Calculated properties

Within ωB97M-V//ωB97X-D3(BJ), the insertion Ta(CH₃)₃Cl₂(g) + SiF₂(g) → Ta(SiClF₂)(CH₃)₃Cl(g) (remark: this method missed its lab check on transition metals' reaction enthalpies) is found to have a heat of reaction ΔH at 298 K of -66.7 kJ mol⁻¹, a Gibbs free energy of reaction at 100 °C and 1 bar of -2.0 kJ mol⁻¹, a Gibbs free energy of reaction at 200 °C and 1 bar of 15.0 kJ mol⁻¹, a Gibbs free energy of reaction at 300 °C and 1 bar of 31.6 kJ mol⁻¹ and a Gibbs free energy of reaction at 400 °C and 1 bar of 48.0 kJ mol⁻¹.
Within HSE06 on r2SCAN geometries, an O atom (neighbours In at 2.12 Å (which has 4 O), In at 2.21 Å (6 O), In at 2.26 Å (5 O), In at 2.27 Å (6 O); 2.71 Å from the defect) at an O vacancy holding one H (charge 0; as H on metal; the missing O was bonded to 3 In; nearest metals In at 2.0 Å, In at 2.1 Å, In at 2.1 Å, Ga at 3.5 Å and In at 3.8 Å) in non-crystalline In–Ga–Zn oxide with [In]:[Ga]:[Zn] = 3:1:1 (remark: a learned potential made the glass; it may ionize in a larger cell; this form is never the stable one in HSE06) is found to have an atomic s spin population ρs in the PAW sphere of 0.007 electrons and a np↑ − np↓ within the atomic PAW sphere of 0.048 electrons.
the reaction SiH2I2* → SiH2I* + I* on Ni-terminated δ-Ni2Si(100) (axes b < a < c) precovered with 2.9 PF3 per nm² (1.05 nm² cell) was studied in RPBE//rev-vdW-DF2 (remark: the layer rearranges into a higher form than its reference, and a lower one may exist), where its transition-state energy relative to the separately adsorbed products equals 1.20 eV, its ETS − E(gas-phase reactant) equals -0.12 eV and its ΔEa,app (covered − clean), with gas-phase reference states equals 0.97 eV.
out-diffusion of nitrogen at the (100) face of copper (3 N* per cell, areal density 5.1 nm⁻², weakest-binding N emerging from its minimum-energy site ≤ 2.15 Å deep to its minimum-energy surface site, other N* staying adsorbed) was studied in rev-vdW-DF2 + harmonic transition-state theory (remark: not checked against measurements), where its rate constant at 200 °C expressed as log₁₀(k/s⁻¹) equals 7.9, its rate constant at 300 °C expressed as log₁₀(k/s⁻¹) equals 8.8 and its rate constant at 400 °C expressed as log₁₀(k/s⁻¹) equals 9.4.
Within PBEsol on HSE06 geometries, the Ge(La)–Ge(La) pair in hexagonal La₂O₃ (charge -1, spin 1/2, about C1 symmetry, nucleus: La with 7 O at 2.33 to 2.88 Å, 3.81 Å from the atom with the most spin) (remark: this charge is never the stable one) is found to have a Voronoi atomic spin population ρ of 0.010 electrons.
Within HSE06, an O vacancy near the interface of orthorhombic Hf0.5Zr0.5O2(100) on amorphous SiO2 (1.8 Å into the amorphous SiO2 from interface 1, total charge 0, reaction: Si-Si + HF → Si-F + H-Si) (remark: one path at one site in one model; an end point may not be fully relaxed; may include a change elsewhere in the stack; not checked against measurements) is found to have a relative energy of the initial state (zero: separated neutral site and HF gas molecule) of -0.23 eV and a TS energy referenced to the separated reactants, neutral site and gas-phase HF of 1.50 eV.
Within harmonic transition-state theory on optB88-vdW//rev-vdW-DF2, MoCl₄* dissociation to MoCl₃* + Cl* on CH₃/Mo(321) with 7.2 CH₃ species/nm² (A = 1.11 nm²) (remark: the same calculation in rev-vdW-DF2 missed its lab check on clean surfaces' barriers; the saddle has no imaginary mode on a rigid slab; the layer rearranges into a higher form than its reference, and a lower one may exist; the search may have missed a lower arrangement of the layer; may be too fast, as any rise to the separated fragments isn't counted) is found to have a log10(sr) at 300 °C, with sr the reactive sticking coefficient without blocking by the layer of 0.0.
Within r2SCAN+rVV10, the band of the In-O stretch of OH bonded to Ga and In (mixed with the bend of OH bonded to Ga and In; one mode per cell) at the reacting site before the step O-H* + O-AlCl2* → (O)2AlCl* + HCl (earlier: AlCl3 monomer binds at O-H and loses Cl as HCl) on amorphous InGaZnO₄ with 6.9 OH/nm² (simulation cell of 1.2 nm²) (remark: not checked against measurements; one small patch, and a learned potential made the glass; other bonds also changed, which the equation doesn't show; less sure, as it couples to atoms that were held) is found to have an integrated IR absorption intensity per cell, polarised along the surface normal of 3.7 km/mol.